Simulation summary

compound  space group  case  method  total magnetic moment per atom [μB per atom]
VMoS2Se2  P-6m2  at 3 GPa  PBE  0.1